Simulation summary

According to rev-vdW-DF2, parallel-stacked bilayer GaSe switched from AbbA BccB to AbbA CaaC by interlayer sliding (sites lettered from the bottom, anions in capitals) (remark: not checked against measurements; sensitive to the choice of valence shells) has an energy of a shear domain wall (Frenkel-Kontorova model) of 0.660 eV/nm, an energy of a tensile domain wall (Frenkel-Kontorova model) of 1.060 eV/nm and a width of a tensile domain wall (Frenkel-Kontorova model) of 6.81 nm.

According to r2SCAN+rVV10, a free-standing (10-10) film of 6 cation layers cut from wurtzite (P63mc) ZnO (bare) (remark: not checked against measurements; rough) has an energy of a triplet state above the singlet of 3.0 eV.

According to r2SCAN+rVV10, the tetragonal (P42/nmc) phase of Hf$_{0.5}$Zr$_{0.5}$O$_2$ with cation-site La on 12.5% of cation sites and anion-site F on 6.25% of anion sites (stress-free, one quasi-random Hf14Zr14La4O60F4 cell) (remark: the tetragonal cell is distorted, and is tetragonal only on average) has a volume per cation site of 35.18 Å³.

According to HSE06 on r2SCAN geometries, an In atom (bonded to 5 O; 2.85 Å from the defect) at interstitial H (charge -1; as H on metal; nearest metals Ga at 1.6 Å, Zn at 2.5 Å, Ga at 2.7 Å, In at 2.9 Å and In at 3.3 Å) in amorphous 1:4:1 indium-gallium-zinc oxide (remark: such values missed their lab check, which had only other elements; a learned potential made the glass; usually not the lowest form at this charge) has a quadrupole coupling C_Q of ¹¹⁵In of -164 MHz.

At the LAK ΔSCF on r2SCAN geometries level, an N atom (bonded to 1 Al at 2.04 Å and 5 Ti at 2.07 to 2.23 Å; bonded to the added Al; 1.0 Å into the electrode from the electrode's outer plane that the polarization points towards) at Al on Ti's site (in the electrode's outer plane that the polarization points towards) in a stack of orthorhombic Hf0.5Zr0.5O2 between TiN(111) electrodes with 5.6 more O per nm² (remark: atoms' shifts narrowly missed their lab check; one small model of the interface; the oxide has a head-to-head domain wall) shows a core-level N 1s binding energy (from the Fermi level, calibrated to one measured line) of 397.30 eV and a core-level N 1s binding-energy shift (relative to the mean line inside the electrode without the defect) of 0.40 eV.

According to PBE0-D3(BJ)//ωB97X-D3(BJ), the gas-phase dissociative ionization e⁻ + IrCp(CO)(OH2) → IrCp(OH2)⁺ + CO + 2 e⁻ (remark: not checked against measurements) has a thermochemical threshold energy at 0 K of 8.70 eV.

According to transition-state theory on rev-vdW-DF2//r2SCAN+rVV10, the reaction HfCp(NMe2)3 → C11H22HfN3* + H* (by C-H scission; HfCp(NMe2)3 = (cyclopentadienyl)tris(dimethylamido)hafnium) at a full inhibitor layer of butyl(dimethylamino)dimethylsilane (bound by SiMe2(nBu)(NMe2) → SiC8H20N* + ½ H2; 2.0 per nm²) on pristine W(110) (1.48 nm² cell, gas at 10 Pa) (remark: not checked against measurements; with estimated vibrations) has a Arrhenius activation energy of the reaction from the adsorbed state (250 °C) of 1.49 eV, a log10 of the rate constant of the reaction from the adsorbed state in s⁻¹ (250 °C) of -6.2 and a log10 of the reaction probability per collision (250 °C) of -18.4.

At the ωB97X-D3(BJ) level, gaseous Co(acac)3⁻ (quartet, anion of: tris(acetylacetonato)cobalt) shows a shortest Co-O distance (center to ligand) of 2.090 Å, a longest Co-O distance (center to ligand) of 2.095 Å, a smallest O-Co-O angle of 87 degrees and a largest O-Co-O angle of 178 degrees.

According to r2SCAN, an O atom (bonded to 1 Ga and 2 Zn; 3.20 Å from the defect) at an O vacancy (charge 0; the missing O was bonded to 3 In and 1 Ga; nearest metals Ga at 1.7 Å, In at 2.2 Å, In at 2.5 Å, In at 2.6 Å and Zn at 3.1 Å) in amorphous 1:3:2 indium-gallium-zinc oxide (remark: such values missed their lab check; a learned potential made the glass) has a quadrupole coupling C_Q of ¹⁷O of 3.29 MHz and a field-gradient asymmetry η of 0.46.

According to r2SCAN+rVV10 with spin–orbit coupling, an adatom of Cr on free-standing monolayer 2H-MoS2 (remark: such values missed their lab check) has a transition level above valence band (+1/0) of 1.16 eV, a transition level below conduction band (+1/0) of 0.57 eV and a transition level relative to the vacuum level (+1/0) of -4.96 eV.

According to PBEsol with spin–orbit coupling + Landauer transport, S at the (221)[1-10] Σ9 STGB of fcc Ir (substituting for Ir, 4.51 solute atoms per nm²) (remark: the same calculation in r2SCAN missed its lab check on pure metals' clean boundaries; may not be converged) has a specific resistance added to the clean boundary's of 0.162 fΩ m², a specific resistance of 0.833 fΩ m², a mean electron reflection probability of 61.0 % and a Landauer conductance per area of 0.7313 ×10¹⁵ S/m².

According to HSE06, interstitial H near the interface of amorphous Al2O3 on amorphous InGaZn4O7 (1.7 Å into the amorphous InGaZn4O7 from interface 2, bonded to 1 O at charge +1, bonded to 2 Zn at charge -1) (remark: one site in one model; a metastable level; the glass itself may hold the carrier; this method missed its lab check) has a transition level above valence band of amorphous InGaZn4O7 (0/-1) of 1.49 eV, a transition level below conduction band of amorphous InGaZn4O7 (0/-1) of 0.99 eV, a transition level above valence band of amorphous Al2O3 (0/-1) of 1.63 eV and a transition level below conduction band of amorphous Al2O3 (0/-1) of 3.80 eV.

According to BEEF-vdW on rescaled rev-vdW-DF2 geometries, substitutional Cl at the Ru site 1.3 Å below the Al-terminated RuAl(100) surface (remark: the same calculation in rev-vdW-DF2 missed its lab check on pure metals; metastable, as the impurity lies over 1 eV lower away from the site) has a substitution energy (Cl taken from gaseous HCl minus ½ H2, Ru returned to solid Ru) of 4.13 eV and a segregation energy (from the like site 4.3 Å deep, negative if this site is favored) of 0.49 eV.

According to PBE0-D3(BJ)//ωB97X-D3(BJ), the SeO(OH)⁻ + OH channel of dissociative attachment to SeO(OH)$_2$ in the gas phase (remark: not checked against measurements) has a thermochemical threshold energy at 0 K of 1.44 eV.

According to r2SCAN+rVV10, Sm-doped monoclinic Hf$_{0.5}$Zr$_{0.5}$O$_2$ (P21/c) with Sm on 18.8% of cation sites and charge-compensating vacancies on 4.69% of O sites (stress-free, one quasi-random Hf13Zr13Sm6O61 cell) has a monoclinic angle of 98.2 degrees and a volume per cation site of 36.09 Å³.

According to r2SCAN-D4//ωB97X-D3(BJ), gaseous VO(OiPr)⁻ (quartet, anion of: isopropoxooxovanadium) (remark: the doublet is spin-contaminated, so the true gap may differ much) has an electronic energy of the doublet relative to the quartet of 0.39 eV.

At the r2SCAN+rVV10//rev-vdW-DF2 level, the CH$_3$C(O)CHCHCHCH + O → CH$_3$C(O)CHCHCHC + OH reaction with all species adsorbed on Ru(0001) (remark: not checked against measurements) shows a reaction energy (each species adsorbed separately) of 0.43 eV.

According to transition-state theory on rev-vdW-DF2//r2SCAN+rVV10, the reaction Ru(EtCp)(dmpd) → Ru(EtCp)* + dmpd* (Ru(EtCp)(dmpd) = (2,4-dimethylpentadienyl)(ethylcyclopentadienyl)ruthenium) at a full inhibitor layer of ethanol (bound by EtOH → C2H5O* + ½ H2; 6.7 per nm²) on bare TiN(100) slab (1.78 nm² cell, gas at 10 Pa) (remark: not checked against measurements; a surface atom is drawn up, over an unknown barrier; from a constrained structure, not a true saddle; with estimated vibrations) has a log10 of the rate constant of the reaction from the adsorbed state in s⁻¹ (250 °C) of -59.0.

At the HSE06 level, the Y$_\text{Hf}$ defect in hafnium zirconate (HfZrO$_4$) in #4 (an ordered alloy) (remark: not checked against measurements) shows a highest stable charge of 1 e and a lowest stable charge of -1 e.

According to r2SCAN-D4//ωB97X-D3(BJ), O⁻ production by DEA to gas-phase P(O)H$_2$ with PH$_2$ as the neutral fragment (remark: not checked against measurements) has a thermochemical threshold energy at 0 K of 3.27 eV.

According to rev-vdW-DF2//r2SCAN+rVV10, the reaction H(g) + CH3* → CH2* + H2(g) (abstraction by a radical) at a surface C atom on otherwise H-covered diamond(001)-2×1 (a neighbouring C bears H, 1.01 nm² cell) (remark: not checked against measurements) has an adsorption energy before reaction (negative if bound) of -0.11 eV, a reaction energy (from the separated reactants to the separated products) of -0.36 eV, a reaction energy (from the separated reactants to the adsorbed products, before desorption) of -0.41 eV and a desorption energy of the gaseous product of 0.05 eV.

According to HSE06-D3//r2SCAN+rVV10, atomic H adsorbed on fluorinated rutile TiO2(110), with 5.2 terminal F and 5.2 bridging F per nm² (coverage 0.87 per nm²) (remark: not checked against measurements; a self-trapped state could be lower; the gap nearly closes, so it's sensitive to the cell and method; depends on the slab's thickness; the surface is metastable, as it has a lower form) has an adsorption energy (negative if bound) of -2.61 eV and an adsorption energy (against half a free H2 molecule) of -0.35 eV.

At the r2SCAN+rVV10 level, wurtzite Al$_{0.67}$Sc$_{0.33}$N containing 2.08 at.% lanthanum relative to total cations (stress-free, one quasi-random Al31Sc16LaN48 cell) shows a mean Bader charge of Al of 2.49 e, a mean Bader charge of Sc of 1.88 e, a mean Bader charge of La of 1.77 e and a mean Bader charge of N of -2.27 e.

According to rev-vdW-DF2, the loss of one H atom from adsorbed NH$_2$ to the Co/Si-terminated CoSi(100) surface, leaving NH* and H* (remark: this method missed its lab check) has an activation barrier from the adsorbed reactant of 1.52 eV.